Simulation summary

Formula, Theory, Remark, Adsorption energy from the free atom (negative if bound) [eV]
single chromium adatom on a bare AlN(10-10) surface, DFT-PBEsol, the same calculation in r2SCAN+rVV10 missed its lab check on metal adatoms, -2.096
single Ir adatom on monolayer h-BN under 1.5% of biaxial tension, HSE06+D3(BJ)//r2SCAN+rVV10, the same calculation in r2SCAN+rVV10 missed its lab check on metal adatoms; functionals disagree on its spin, -0.860
single Ga adatom on one-layer MoS2, DFT-PBEsol, the same calculation in r2SCAN+rVV10 missed its lab check on metal adatoms, -1.447
individual indium adatom on the surface of monolayer 1T-HfS2, rev-vdW-DF2, the same calculation in r2SCAN+rVV10 missed its lab check on metal adatoms, -2.336
lone Ti adatom on 3% biaxially compressed W(110), DFT-PBEsol, the same calculation in r2SCAN+rVV10 missed its lab check on metal adatoms, -5.785
W monomer on Mo(110) with a quarter of the first-layer atoms replaced by Ru, DFT-PBEsol, the same calculation in r2SCAN+rVV10 missed its lab check on metal adatoms; the added element's arrangement is assumed, -7.621
a single Mn adatom on Au(111) under 3% of biaxial compression, r2SCAN+rVV10, "this method missed its lab check on metal adatoms; the adatom is metastable, as it's lower once it enters or rearranges the surface", -2.967
Cu monomer on Al(111) with a quarter of the first-layer atoms replaced by Ti, RPBE, "the same calculation in r2SCAN+rVV10 missed its lab check on metal adatoms; the adatom is metastable, as it's lower once it enters or rearranges the surface; the added element's arrangement is assumed", -2.380
Sb monomer on Ir(100), r2SCAN+rVV10, not checked against measurements, -5.930
Sb monomer on Mg(0001), r2SCAN+rVV10, not checked against measurements, -3.093
single Zr adatom on one-layer WS2, rev-vdW-DF2, "the same calculation in r2SCAN+rVV10 missed its lab check on metal adatoms; a closer site of lower spin may have been missed; the adatom is metastable, as it's lower once it enters or rearranges the surface", -2.498
lone W adatom on 3% biaxially compressed Cu(111), RPBE, the same calculation in r2SCAN+rVV10 missed its lab check on metal adatoms, -2.534